Relaxed structures from a DFT study of an O vacancy near the interface of nitrided SiO2 on the polar faces of 4H-SiC

They can include metastable forms and reference structures, such as a clean host or a free molecule. Learned potentials proposed many of the starting structures, and made any amorphous part.

A reaction's end (C83ClH4N13O61Si122), relaxed in r2SCAN:
284
Lattice="11.0972 0 0 -0.4268 11.089 0 -0.4669 -0.38 26.8402" pbc="T T T"
C 7.977 0.7 0.537
C 2.019 2.058 0.712
C 3.279 7.289 0.695
C 0.202 7.947 0.687
C 10.12 2.94 0.793
C 6.333 6.515 0.754
N 4.997 1.376 0.923
C 1.206 5.057 0.862
N 8.367 8.784 0.888
N 5.398 9.564 0.867
N 2.442 10.248 0.94
N 10.536 10.969 0.895
N 7.087 3.606 0.97
N 4.186 4.283 0.971
N 9.242 5.823 1.007
Si 9.72 1.134 1.304
Si 6.673 1.901 1.349
Si 5.02 7.851 1.283
Si 1.987 8.549 1.334
Si 10.039 9.287 1.296
Si 7.096 10.005 1.253
Si 1.569 0.323 1.359
Si 3.75 2.587 1.362
Si 0.755 3.331 1.424
Si 8.768 4.134 1.432
Si 5.834 4.776 1.435
Si 2.936 5.514 1.425
Si 8.041 7.075 1.405
Si 4.131 10.756 1.362
Si -0.166 6.248 1.467
C 1.571 0.376 3.249
C 9.676 1.131 3.211
C 6.703 1.853 3.241
C 4.987 7.77 3.2
C 1.986 8.495 3.231
C 10.119 9.236 3.21
C 7.122 10.026 3.185
C 4.135 10.73 3.249
C 3.706 2.589 3.259
C 0.738 3.331 3.291
C 8.824 4.085 3.299
C 5.849 4.826 3.302
C 2.875 5.561 3.293
C -0.127 6.285 3.318
C 7.973 7.054 3.28
Si 8.831 10.484 3.845
Si 6.27 0.137 3.878
Si 3.28 0.866 3.891
Si 0.292 1.602 3.884
Si 8.4 2.35 3.889
Si 5.42 3.086 3.899
Si 2.446 3.826 3.913
Si 10.54 4.558 3.923
Si 7.55 5.325 3.923
Si 4.576 6.06 3.906
Si 1.584 6.783 3.909
Si 9.683 7.535 3.907
Si 6.693 8.294 3.861
Si 3.704 9.003 3.865
Si 0.715 9.736 3.874
C 6.27 0.134 5.781
C 3.284 0.869 5.786
C 0.293 1.603 5.777
C 8.406 2.347 5.784
C 5.426 3.089 5.789
C 2.44 3.83 5.797
C 10.542 4.565 5.803
C 7.551 5.32 5.804
C 4.574 6.058 5.794
C 1.581 6.786 5.8
C 9.682 7.533 5.794
C 6.69 8.278 5.772
C 3.705 8.999 5.773
C 0.721 9.732 5.773
C 8.83 10.476 5.754
Si 1.575 0.367 6.398
Si 9.683 1.106 6.395
Si 6.701 1.855 6.417
Si 3.721 2.596 6.411
Si 0.729 3.33 6.41
Si 8.827 4.079 6.409
Si 5.846 4.819 6.422
Si 2.869 5.558 6.416
Si -0.135 6.299 6.413
Si 7.974 7.045 6.421
Si 4.989 7.779 6.417
Si 2.001 8.509 6.421
Si 10.111 9.254 6.411
Si 7.123 9.994 6.406
Si 4.135 10.725 6.411
C 1.578 0.362 8.279
C 9.684 1.101 8.276
C 6.702 1.858 8.309
C 3.727 2.599 8.29
C 0.729 3.332 8.293
C 8.822 4.083 8.283
C 5.844 4.816 8.313
C 2.872 5.558 8.296
C -0.14 6.302 8.293
C 7.978 7.038 8.317
C 4.988 7.773 8.31
C 2 8.506 8.32
C 10.114 9.256 8.307
C 7.123 9.99 8.302
C 4.134 10.722 8.309
Si -0.123 -0.108 8.937
Si 7.982 0.624 8.938
Si 4.992 1.362 8.939
Si 2.029 2.076 8.89
Si 10.086 2.833 8.875
Si 7.128 3.588 8.942
Si 4.14 4.323 8.949
Si 1.158 5.09 8.895
Si 9.262 5.794 8.945
Si 6.267 6.542 8.947
Si 8.407 8.767 8.943
Si 5.416 9.491 8.947
Si 3.283 7.275 8.956
Si 0.286 8.017 8.953
Si 2.424 10.231 8.952
C 10.079 2.83 10.727
C -0.115 -0.099 10.844
C 7.985 0.628 10.838
C 4.988 1.362 10.833
C 2.039 2.067 10.752
C 7.135 3.591 10.841
C 1.161 5.101 10.757
C 6.27 6.54 10.843
C 8.411 8.771 10.838
C 5.41 9.481 10.849
C 4.143 4.325 10.859
C 9.265 5.784 10.856
C 3.275 7.268 10.864
C 0.274 8.011 10.862
C 2.417 10.225 10.863
Si 0.725 3.33 11.161
Si 6.697 1.868 11.449
Si 7.985 7.039 11.447
Si 1.586 0.392 11.503
Si 9.702 1.143 11.454
Si 3.702 2.597 11.465
Si 8.858 4.041 11.478
Si 5.862 4.818 11.484
Si 2.841 5.537 11.493
Si -0.125 6.269 11.499
Si 4.982 7.749 11.496
Si 1.979 8.492 11.489
Si 10.114 9.277 11.477
Si 7.118 9.993 11.463
Si 4.133 10.723 11.46
C 0.724 3.326 12.885
C 6.664 1.871 13.31
C 7.995 7.048 13.312
C 4.125 10.707 13.349
C 9.728 1.161 13.353
C 3.686 2.611 13.377
C 8.891 4.013 13.429
C 5.902 4.828 13.399
C 2.823 5.502 13.432
C 4.965 7.722 13.42
C 1.964 8.485 13.374
C 10.113 9.306 13.384
C 7.11 10.004 13.353
C 1.592 0.415 13.494
C -0.13 6.247 13.457
Si 6.237 0.151 13.941
Si 0.361 1.833 13.908
Si 2.211 3.734 13.891
Si -0.376 4.375 13.93
Si 7.659 5.321 13.946
Si 3.679 8.984 13.929
Si 3.332 0.888 14.012
Si 5.421 3.123 13.99
Si 9.674 7.582 13.957
Si 6.696 8.259 13.982
Si 8.813 10.548 13.954
Si 8.373 2.284 14.05
Si 4.551 5.962 14.057
Si 1.569 6.736 14.087
Si 0.714 9.746 14.069
C 0.762 3.299 15.204
H 6.701 8.25 15.463
O 3.639 0.984 15.64
O 7.939 5.463 15.565
O 3.486 8.975 15.555
O 8.579 10.785 15.589
N 6.298 0.419 15.678
O 4.559 5.685 15.7
N 9.484 7.805 15.666
N 5.412 3.109 15.76
N 0.726 9.449 15.822
N 1.656 6.824 15.865
Si 7.944 0.895 16.054
Si 5.066 1.468 16.295
H 0.767 3.282 16.291
Si 2.133 8.47 16.295
Si 8.998 6.339 16.422
O 10.396 5.497 16.628
Si 5.03 4.508 16.734
Si -0.633 8.788 16.695
Si 0.633 6.286 17.172
O 7.899 1.038 17.658
O 6.133 5.188 17.723
O 0.037 7.708 17.721
O 3.921 3.942 17.82
O 8.284 6.742 17.782
O 2.586 8.477 17.824
O 9.713 9.668 17.835
O 4.913 1.526 17.915
Cl 10.103 3.147 18.203
H 10.661 1.995 18.455
Si 6.908 6.36 18.523
O 1.176 5.691 18.601
O 6.03 7.719 18.634
Si 4.004 2.606 18.746
O 0.382 0.559 18.756
O 2.525 1.99 18.962
Si 7.642 0.516 19.168
O 6.113 10.394 19.242
Si 10.01 10.46 19.201
Si 2.526 8.854 19.375
O 2.154 10.425 19.472
Si 1.781 0.725 19.584
O 9.053 -0.044 19.705
Si 5.616 8.89 19.677
O 7.44 5.83 19.947
O 4.029 8.784 19.947
Si 0.699 6.392 20.027
O 7.393 1.823 20.091
O 10.156 6.25 20.125
O 1.478 7.845 20.106
O 4.612 2.841 20.213
O -0.419 9.819 20.563
Si 8.813 5.571 20.773
O 8.92 3.955 20.967
O 6.297 8.488 21.082
O 1.372 0.889 21.152
Si 7.897 2.754 21.338
O 1.199 5.657 21.389
Si 5.11 2.644 21.735
Si 0.184 10.693 21.825
O 6.522 3.417 21.908
O 5.429 1.1 22.13
O 7.636 10.431 22.111
O 8.577 6.246 22.212
O 8.61 1.848 22.483
Si 6.622 9.233 22.461
O 3.957 3.128 22.743
O 10.521 0.088 22.779
O 1.246 9.923 22.777
Si 8.958 0.35 22.985
Si 1.285 5.788 22.994
O 5.309 9.836 23.179
O 2.337 6.929 23.44
Si 5.271 0.253 23.501
Si 7.722 6.658 23.495
O 7.301 8.203 23.462
O 1.818 4.382 23.559
O 6.402 5.73 23.661
O -0.11 6.132 23.725
O 3.71 0.231 23.836
Si 3.175 3.672 24.038
Si 2.027 10.368 24.138
O 8.596 0.013 24.545
O 4.582 7.329 24.687
O 6.123 0.867 24.759
O 4.202 4.69 24.767
Si 5.296 5.876 24.821
O 8.631 6.569 24.81
Si 2.985 7.533 24.784
O 2.563 9.07 24.912
O 1.501 0.142 25.109
O 2.646 2.541 25.069
Si 10.114 6.059 25.089
O -0.059 2.172 25.205
O 8.26 2.364 25.341
Si 7.584 0.864 25.499
O 9.956 4.476 25.451
Si 1.417 1.66 25.676
Si 9.722 2.916 25.815
O 2.522 6.713 26.115
O -0.288 7.143 26.117
O 6.124 5.871 26.203
H 0.782 4.685 26.611

A reaction's end (C83ClH4N13O61Si122), relaxed in r2SCAN:
284
Lattice="11.0972 0 0 -0.4268 11.089 0 -0.4669 -0.38 26.8402" pbc="T T T"
C 7.987 0.711 0.539
C 2.029 2.067 0.712
C 3.29 7.295 0.687
C 0.211 7.955 0.675
C 10.131 2.945 0.791
C 6.343 6.523 0.75
N 5.007 1.387 0.918
C 1.219 5.066 0.86
N 8.376 8.795 0.88
N 5.407 9.575 0.86
N 2.452 10.258 0.937
N 10.546 10.979 0.892
N 7.097 3.617 0.964
N 4.196 4.293 0.968
N 9.253 5.832 0.998
Si 7.105 10.017 1.248
Si 9.73 1.143 1.303
Si 6.682 1.912 1.346
Si 5.03 7.862 1.274
Si 1.997 8.559 1.323
Si 10.048 9.297 1.287
Si 1.579 0.332 1.357
Si 3.76 2.597 1.358
Si 0.766 3.34 1.42
Si 8.779 4.144 1.423
Si 5.844 4.785 1.431
Si 2.947 5.524 1.422
Si 8.051 7.084 1.396
Si 4.141 10.767 1.356
Si -0.155 6.258 1.458
C 1.58 0.388 3.245
C 9.685 1.143 3.208
C 6.712 1.867 3.237
C 4.996 7.783 3.191
C 1.995 8.507 3.221
C 10.128 9.249 3.202
C 7.131 10.039 3.178
C 4.144 10.744 3.243
C 3.715 2.602 3.254
C 0.747 3.344 3.287
C 8.833 4.098 3.291
C 5.858 4.838 3.297
C 2.885 5.574 3.289
C -0.117 6.298 3.309
C 7.982 7.067 3.271
Si 8.839 10.497 3.839
Si 6.279 0.151 3.872
Si 3.289 0.88 3.885
Si 0.302 1.615 3.879
Si 8.409 2.364 3.883
Si 5.428 3.1 3.893
Si 2.455 3.84 3.907
Si 10.549 4.572 3.915
Si 7.559 5.339 3.914
Si 4.586 6.074 3.899
Si 1.593 6.797 3.9
Si 9.692 7.549 3.897
Si 6.702 8.309 3.853
Si 3.712 9.016 3.856
Si 0.724 9.748 3.866
C 8.838 10.493 5.747
C 6.278 0.151 5.774
C 3.292 0.886 5.78
C 0.302 1.62 5.771
C 8.414 2.364 5.777
C 5.434 3.106 5.782
C 2.449 3.847 5.79
C 10.55 4.582 5.794
C 7.56 5.338 5.795
C 4.582 6.077 5.786
C 1.589 6.803 5.79
C 9.69 7.55 5.784
C 6.697 8.296 5.763
C 3.713 9.016 5.765
C 0.729 9.748 5.765
Si 1.583 0.383 6.389
Si 9.691 1.123 6.386
Si 6.709 1.873 6.409
Si 3.729 2.613 6.403
Si 0.737 3.348 6.4
Si 8.835 4.098 6.398
Si 5.854 4.838 6.413
Si 2.878 5.577 6.407
Si -0.126 6.317 6.401
Si 7.981 7.064 6.41
Si 4.997 7.798 6.409
Si 2.01 8.526 6.412
Si 10.119 9.271 6.402
Si 7.13 10.013 6.399
Si 4.143 10.742 6.404
C 1.586 0.381 8.271
C 9.691 1.121 8.268
C 6.708 1.879 8.301
C 3.734 2.619 8.282
C 0.737 3.353 8.281
C 8.829 4.105 8.272
C 5.849 4.839 8.302
C 2.88 5.579 8.286
C -0.132 6.325 8.278
C 7.982 7.062 8.305
C 4.995 7.796 8.303
C 2.008 8.527 8.311
C 10.121 9.276 8.297
C 7.129 10.013 8.296
C 4.142 10.742 8.302
Si -0.115 -0.09 8.925
Si 7.989 0.647 8.932
Si 4.997 1.382 8.93
Si 2.035 2.095 8.879
Si 10.095 2.855 8.861
Si 7.132 3.612 8.927
Si 4.146 4.344 8.94
Si 1.166 5.113 8.882
Si 9.269 5.822 8.925
Si 6.273 6.565 8.938
Si 3.29 7.297 8.949
Si 0.294 8.038 8.942
Si 8.414 8.791 8.934
Si 5.423 9.513 8.943
Si 2.432 10.251 8.945
C 2.044 2.087 10.741
C 10.088 2.856 10.712
C 1.167 5.128 10.743
C -0.107 -0.081 10.832
C 7.991 0.66 10.836
C 4.99 1.385 10.825
C 7.138 3.622 10.822
C 4.147 4.348 10.849
C 9.272 5.821 10.829
C 6.275 6.566 10.835
C 8.416 8.802 10.829
C 5.419 9.507 10.847
C 3.282 7.292 10.857
C 0.282 8.036 10.85
C 2.425 10.247 10.858
Si 0.736 3.356 11.145
Si 9.721 1.165 11.435
Si 6.691 1.903 11.431
Si 8.864 4.083 11.434
Si 7.99 7.07 11.432
Si 1.592 0.412 11.494
Si 3.703 2.62 11.456
Si 5.863 4.844 11.475
Si 2.847 5.563 11.484
Si -0.119 6.296 11.482
Si 4.987 7.774 11.493
Si 1.986 8.515 11.484
Si 10.122 9.296 11.47
Si 7.125 10.024 11.462
Si 4.14 10.746 11.461
C 0.742 3.357 12.869
C 9.771 1.189 13.341
C 6.645 1.935 13.297
C 7.998 7.081 13.295
C 3.68 2.634 13.366
C 8.897 4.061 13.36
C 5.897 4.858 13.393
C 2.827 5.53 13.422
C -0.128 6.272 13.438
C 4.969 7.75 13.42
C 1.968 8.507 13.37
C 10.12 9.323 13.374
C 7.119 10.041 13.356
C 4.135 10.736 13.351
C 1.596 0.434 13.484
Si 0.385 1.867 13.892
Si 8.398 2.333 13.893
Si 2.218 3.767 13.885
Si -0.37 4.405 13.894
Si 7.656 5.354 13.917
Si 3.681 9.009 13.935
Si 6.25 0.194 13.954
Si 3.329 0.909 14.003
Si 5.401 3.157 13.988
Si 9.677 7.601 13.956
Si 6.701 8.288 13.973
Si 8.83 10.56 13.968
Si 4.55 5.989 14.059
Si 1.567 6.756 14.08
Si 0.717 9.763 14.07
H 8.022 1.015 14.711
C 0.756 3.33 15.189
O 7.928 5.498 15.534
H 6.714 8.276 15.455
O 3.601 0.997 15.632
O 3.474 8.965 15.558
O 8.684 10.599 15.65
N 6.232 0.375 15.722
O 4.54 5.685 15.699
N 9.498 7.796 15.668
N 5.363 3.104 15.754
N 0.724 9.454 15.823
N 1.628 6.816 15.859
Si 7.908 0.55 16.177
Cl 8.706 2.673 16.205
Si 5.024 1.463 16.307
H 0.746 3.306 16.279
Si 2.12 8.461 16.301
Si 8.971 6.353 16.433
Si 4.995 4.497 16.735
O 10.339 5.465 16.693
Si 10.453 8.81 16.703
Si 0.599 6.274 17.167
O 6.117 5.164 17.711
O 0.023 7.701 17.71
O 7.855 0.512 17.767
O 3.899 3.935 17.837
O 8.202 6.79 17.758
O 2.583 8.448 17.829
O 4.88 1.52 17.923
O 9.757 9.675 17.884
Si 6.866 6.333 18.535
O 1.145 5.659 18.59
O 5.936 7.644 18.748
Si 3.973 2.594 18.763
O 0.264 0.644 18.87
O 2.491 1.993 18.987
Si 7.603 0.284 19.327
Si 10.005 10.454 19.267
Si 2.442 8.849 19.374
O 2.076 10.425 19.406
O 5.986 10.283 19.494
Si 1.711 0.739 19.602
Si 5.493 8.767 19.831
O 9.006 -0.272 19.872
O 7.436 5.764 19.928
Si 0.668 6.363 20.015
O 3.9 8.713 20.044
O 7.422 1.716 20.064
O 10.13 6.19 20.112
O 1.391 7.832 20.084
O 4.608 2.804 20.224
O -0.362 9.789 20.591
Si 8.801 5.487 20.752
O 8.936 3.858 20.858
O 1.41 0.86 21.205
O 6.161 8.343 21.236
Si 7.919 2.666 21.299
O 1.193 5.643 21.376
Si 5.129 2.597 21.737
O 6.557 3.352 21.871
Si 0.211 10.658 21.857
O 5.439 1.052 22.146
O 8.559 6.116 22.214
O 7.582 10.347 22.178
O 8.629 1.772 22.452
Si 6.577 9.15 22.558
O 10.514 0.006 22.797
O 4.003 3.107 22.762
O 1.269 9.891 22.815
Si 8.952 0.278 22.993
Si 1.298 5.776 22.98
O 5.3 9.801 23.298
O 2.344 6.922 23.432
Si 5.277 0.238 23.539
O 1.841 4.368 23.529
Si 7.724 6.569 23.501
O 7.317 8.12 23.514
O 6.397 5.654 23.666
O -0.095 6.119 23.718
O 3.714 0.235 23.869
Si 3.186 3.652 24.034
Si 2.046 10.351 24.167
O 8.598 -0.004 24.566
O 4.595 7.298 24.667
O 6.131 0.89 24.774
O 4.192 4.667 24.791
Si 5.295 5.842 24.824
O 8.639 6.485 24.81
Si 3 7.516 24.776
O 2.598 9.055 24.933
O 1.512 0.117 25.138
O 2.641 2.527 25.061
Si 10.14 6.038 25.086
O -0.056 2.135 25.2
O 8.277 2.366 25.331
Si 7.595 0.871 25.505
O 10.016 4.455 25.456
Si 1.423 1.644 25.678
Si 9.742 2.902 25.812
O 2.536 6.699 26.11
O -0.285 7.146 26.105
O 6.13 5.865 26.202
H 0.8 4.689 26.611

A reaction's end (C83ClH4N13O61Si122), relaxed in r2SCAN:
284
Lattice="11.0972 0 0 -0.4268 11.089 0 -0.4669 -0.38 26.8402" pbc="T T T"
C 7.975 0.695 0.54
C 2.018 2.054 0.713
C 3.278 7.287 0.699
C 0.2 7.943 0.693
C 10.119 2.936 0.796
C 6.332 6.512 0.758
N 4.996 1.371 0.927
C 1.205 5.053 0.865
N 8.366 8.78 0.892
N 5.396 9.56 0.871
N 2.441 10.243 0.943
N 10.534 10.965 0.899
N 7.086 3.602 0.974
N 4.184 4.279 0.975
N 9.241 5.819 1.012
Si 9.718 1.13 1.306
Si 5.019 7.848 1.286
Si 1.985 8.546 1.339
Si 10.037 9.283 1.3
Si 7.094 10.002 1.257
Si 1.568 0.319 1.361
Si 6.672 1.896 1.352
Si 3.748 2.583 1.365
Si 0.754 3.326 1.426
Si 8.767 4.13 1.435
Si 5.833 4.772 1.437
Si 2.935 5.51 1.427
Si 8.04 7.071 1.409
Si 4.13 10.752 1.365
Si -0.168 6.244 1.471
C 9.674 1.127 3.214
C 6.702 1.849 3.245
C 4.985 7.766 3.204
C 1.984 8.491 3.236
C 10.117 9.232 3.215
C 7.12 10.022 3.189
C 1.569 0.372 3.252
C 3.704 2.585 3.262
C 0.737 3.327 3.294
C 8.822 4.081 3.303
C 5.847 4.822 3.305
C 2.873 5.558 3.296
C -0.128 6.28 3.322
C 7.972 7.05 3.284
C 4.133 10.726 3.253
Si 8.829 10.48 3.849
Si 6.268 0.133 3.882
Si 3.278 0.862 3.894
Si 0.291 1.598 3.887
Si 8.399 2.345 3.893
Si 5.418 3.082 3.902
Si 2.444 3.822 3.916
Si 10.538 4.553 3.926
Si 7.548 5.321 3.926
Si 4.575 6.055 3.909
Si 1.582 6.779 3.913
Si 9.682 7.531 3.911
Si 6.691 8.29 3.865
Si 3.702 8.999 3.868
Si 0.713 9.732 3.878
C 6.268 0.129 5.785
C 3.282 0.865 5.79
C 0.292 1.599 5.78
C 8.404 2.342 5.788
C 5.425 3.084 5.792
C 2.439 3.826 5.801
C 10.54 4.56 5.807
C 7.55 5.315 5.808
C 4.572 6.054 5.798
C 1.579 6.781 5.804
C 9.681 7.528 5.799
C 6.688 8.273 5.776
C 3.703 8.995 5.777
C 0.719 9.728 5.777
C 8.828 10.472 5.758
Si 1.573 0.362 6.401
Si 9.682 1.101 6.398
Si 6.7 1.851 6.42
Si 3.719 2.592 6.414
Si 0.727 3.326 6.413
Si 8.825 4.075 6.412
Si 5.844 4.814 6.426
Si 2.868 5.554 6.419
Si -0.137 6.294 6.417
Si 7.972 7.04 6.424
Si 4.987 7.775 6.421
Si 2 8.504 6.424
Si 10.11 9.25 6.415
Si 7.121 9.99 6.409
Si 4.134 10.72 6.414
C 1.576 0.357 8.283
C 9.682 1.096 8.279
C 6.7 1.853 8.312
C 3.725 2.595 8.294
C 0.728 3.327 8.296
C 8.82 4.078 8.287
C 5.842 4.811 8.317
C 2.871 5.553 8.3
C -0.142 6.298 8.297
C 7.976 7.033 8.321
C 4.986 7.768 8.315
C 1.998 8.502 8.324
C 10.112 9.251 8.311
C 7.121 9.985 8.306
C 4.132 10.718 8.313
Si -0.124 -0.113 8.94
Si 7.98 0.619 8.941
Si 4.99 1.358 8.942
Si 2.027 2.071 8.893
Si 10.085 2.828 8.877
Si 7.126 3.583 8.945
Si 1.157 5.085 8.898
Si 9.26 5.79 8.948
Si 8.405 8.761 8.946
Si 4.138 4.318 8.954
Si 6.265 6.537 8.951
Si 3.281 7.271 8.961
Si 0.284 8.012 8.956
Si 5.414 9.486 8.95
Si 2.422 10.227 8.956
C 10.078 2.824 10.73
C -0.117 -0.104 10.848
C 7.983 0.623 10.841
C 4.986 1.358 10.837
C 2.038 2.062 10.756
C 7.133 3.586 10.844
C 1.16 5.096 10.762
C 6.268 6.536 10.849
C 8.408 8.765 10.841
C 4.141 4.321 10.865
C 9.264 5.779 10.861
C 3.273 7.263 10.871
C 0.272 8.006 10.867
C 5.408 9.476 10.853
C 2.415 10.22 10.867
Si 0.724 3.325 11.163
Si 1.584 0.387 11.506
Si 9.7 1.137 11.457
Si 6.695 1.862 11.453
Si 3.7 2.592 11.469
Si 8.856 4.035 11.478
Si 5.861 4.813 11.489
Si 2.84 5.533 11.5
Si -0.125 6.264 11.502
Si 7.983 7.033 11.451
Si 4.98 7.745 11.502
Si 1.977 8.488 11.494
Si 10.111 9.271 11.479
Si 7.115 9.988 11.466
Si 4.131 10.719 11.464
C 0.725 3.319 12.888
C 6.662 1.865 13.312
C 7.993 7.041 13.318
C 9.727 1.155 13.355
C 3.684 2.606 13.382
C 8.89 4.005 13.427
C 5.902 4.823 13.405
C 2.822 5.499 13.443
C 4.962 7.718 13.429
C 1.96 8.483 13.381
C 10.107 9.299 13.387
C 7.107 9.998 13.355
C 4.123 10.703 13.353
C 1.59 0.41 13.497
C -0.128 6.241 13.463
Si 6.236 0.146 13.945
Si 0.359 1.826 13.911
Si 2.21 3.729 13.897
Si -0.377 4.367 13.925
Si 7.66 5.311 13.947
Si 3.675 8.982 13.937
Si 3.331 0.883 14.018
Si 5.42 3.117 13.996
Si 9.674 7.573 13.956
Si 6.694 8.254 13.987
Si 8.809 10.542 13.956
Si 8.371 2.277 14.053
Si 4.551 5.957 14.066
Si 1.571 6.738 14.097
Si 0.705 9.745 14.072
C 0.759 3.288 15.208
H 6.706 8.244 15.469
O 3.64 0.979 15.644
O 7.962 5.439 15.568
O 3.476 8.984 15.562
O 8.576 10.777 15.591
N 6.298 0.413 15.679
O 4.561 5.679 15.708
N 9.497 7.779 15.669
N 5.414 3.103 15.764
N 0.703 9.455 15.823
N 1.658 6.841 15.88
Si 7.943 0.888 16.061
Si 5.068 1.462 16.303
H 0.779 3.248 16.294
Si 2.119 8.502 16.308
Si 9 6.332 16.428
Si 5.032 4.5 16.742
O 10.406 5.477 16.685
Si 10.445 8.792 16.704
Si 0.655 6.311 17.193
O 7.884 1.051 17.659
H 10.199 4.096 17.651
O 6.141 5.182 17.725
O 0.032 7.718 17.732
O 3.925 3.936 17.827
O 8.302 6.714 17.794
O 2.547 8.558 17.84
O 9.644 9.63 17.838
O 4.918 1.522 17.921
Cl 10.214 2.978 18.317
Si 6.918 6.347 18.531
O 1.185 5.699 18.615
O 6.067 7.72 18.625
O 0.481 0.42 18.664
Si 4.008 2.599 18.757
O 2.536 1.982 18.975
Si 7.671 0.527 19.177
Si 10.033 10.453 19.173
O 6.159 10.387 19.258
Si 2.548 8.876 19.409
Si 1.783 0.709 19.576
O 2.243 10.447 19.61
O 9.107 0.021 19.693
Si 5.65 8.882 19.677
O 4.064 8.739 19.928
O 7.447 5.82 19.956
Si 0.709 6.403 20.046
O 7.4 1.831 20.1
O 10.165 6.25 20.131
O 1.498 7.848 20.118
O 4.627 2.85 20.217
O -0.438 9.795 20.558
Si 8.821 5.573 20.785
O 8.931 3.959 20.985
O 1.288 0.911 21.119
O 6.317 8.47 21.087
Si 7.907 2.756 21.35
O 1.204 5.657 21.4
Si 5.12 2.648 21.739
Si 0.161 10.689 21.805
O 6.531 3.42 21.921
O 5.437 1.103 22.133
O 7.625 10.441 22.098
O 8.581 6.259 22.218
O 8.619 1.849 22.494
Si 6.625 9.234 22.46
O 3.965 3.13 22.748
O 10.512 0.058 22.791
O 1.249 9.943 22.753
Si 8.954 0.345 22.985
Si 1.288 5.783 23.006
O 5.306 9.833 23.17
O 2.341 6.924 23.446
Si 5.271 0.251 23.498
Si 7.724 6.67 23.501
O 7.31 8.217 23.472
O 1.82 4.377 23.567
O 6.401 5.746 23.662
O -0.108 6.127 23.734
O 3.709 0.235 23.829
Si 3.181 3.671 24.043
Si 2.021 10.375 24.12
O 8.585 0.003 24.543
O 4.581 7.337 24.7
O 6.117 0.86 24.763
O 4.203 4.694 24.77
Si 5.295 5.882 24.824
O 8.631 6.571 24.816
Si 2.982 7.54 24.788
O 2.554 9.075 24.897
O 1.5 0.144 25.102
O 2.652 2.541 25.076
Si 10.112 6.056 25.095
O -0.058 2.174 25.208
O 8.259 2.356 25.345
Si 7.58 0.857 25.5
O 9.949 4.473 25.456
Si 1.419 1.659 25.675
Si 9.72 2.911 25.817
O 2.516 6.721 26.119
O -0.29 7.138 26.124
O 6.126 5.871 26.206
H 0.779 4.681 26.614
